Simulation summary

HSE06 hybrid DFT gives one F atom replacing N in the TiN(111)/o-Hf0.5Zr0.5O2/TiN(111) structure with 5.6 added O per nm² (6-fold Ti-coordinated site in the electrode, 1.0 Å from interface 1, 6.3×10¹³ cm⁻²) (remark: one site in one model; run without spin; only its sign was checked against measurements) a ΔΦ_B,n (> 0 when the effective work function increases) of 0.05 eV.

HSE06 hybrid DFT predicts that F on O's site in a stack of amorphous HfO2 between TiN(001) electrodes with 5.2 more O per nm² (1.9 Å from the electrode's outer plane at interface 1, at a site bonded to 1 Hf + 1 Ti, 8.6×10¹³ per cm²) (remark: one site in one model; only its sign was checked against measurements) has a ΔΦ_B,n (> 0 when the effective work function increases) of -0.11 eV.